DD-PBE0 on HSE06 geometries gives a defect pair of an interstitial Li atom and Ag substituting for Zn in zincite (zinc monoxide) (charge +1, spin 1/2, about Cs symmetry, nucleus: Zn with 4 O at 1.94 to 2.03 Å, 2.79 Å from the atom with the most spin) (remark: the isotropic part lacks core polarization) an isotropic hyperfine coupling constant of ⁶⁷Zn of -10.3 MHz and an axial component (A∥ − A_iso)/2 of the ⁶⁷Zn hyperfine tensor of -1.27 MHz. r²SCAN on HSE06 geometries predicts that a defect pair of a Zn-on-Ga antisite defect and Li substituting for Zn in monoclinic indium gallium zinc oxide (No. 10) (Ga and Zn ordered in rows, charge -1, spin 1/2, about C1 symmetry, nucleus: Zn with 5 O at 1.98 to 2.24 Å, part of the defect, 2.01 Å from the atom with the most spin) (remark: the isotropic part lacks core polarization) has an isotropic hyperfine coupling constant of ⁶⁷Zn of -15.6 MHz and an axial component (A∥ − A_iso)/2 of the ⁶⁷Zn hyperfine tensor of -0.84 MHz. PBEsol on HSE06 geometries gives a defect pair of Zn substituting for Al and Ti substituting for Al in wurtzite aluminium nitride (charge +1, spin 1/2, about Cs symmetry, nucleus: Zn with 4 N at 1.95 to 2.21 Å, part of the defect, 2.21 Å from the atom with the most spin) (remark: the isotropic part lacks core polarization) an isotropic hyperfine coupling constant of ⁶⁷Zn of -20.4 MHz and an axial component (A∥ − A_iso)/2 of the ⁶⁷Zn hyperfine tensor of 7.64 MHz. PBEsol on HSE06 geometries predicts that a defect pair of Zn substituting for Ga and Si substituting for As in ZB gallium monoarsenide (charge -1, spin 1/2, about C3v symmetry, nucleus: Zn with 3 As at 2.43 Å and 1 Si at 2.55 Å, part of the defect, 2.55 Å from the atom with the most spin) (remark: the isotropic part lacks core polarization) has an isotropic hyperfine coupling constant of ⁶⁷Zn of 7.80 MHz and an axial component (A∥ − A_iso)/2 of the ⁶⁷Zn hyperfine tensor of 8.07 MHz. r²SCAN on HSE06 geometries predicts that Zn substituting for Y in cubic yttrium sesquioxide (No. 206) (charge 0, spin 1/2, on the Y site with 6 O at a mean 2.28 Å, about C1 symmetry, nucleus: Zn with 4 O at 2.00 to 2.21 Å, part of the defect, 2.86 Å from the atom with the most spin) (remark: a lower, rearranged state exists; the isotropic part lacks core polarization) has an isotropic hyperfine coupling constant of ⁶⁷Zn of -10.9 MHz and an axial component (A∥ − A_iso)/2 of the ⁶⁷Zn hyperfine tensor of 0.88 MHz. HSE06 predicts that a defect pair of Zn substituting for Ga and Al substituting for Ga in wurtzite gallium mononitride (charge 0, spin 1/2, about C1 symmetry, nucleus: Zn with 4 N at 1.98 to 2.24 Å, part of the defect, 2.24 Å from the atom with the most spin) (remark: the isotropic part lacks core polarization) has an isotropic hyperfine coupling constant of ⁶⁷Zn of -50.6 MHz and an axial component (A∥ − A_iso)/2 of the ⁶⁷Zn hyperfine tensor of 7.23 MHz.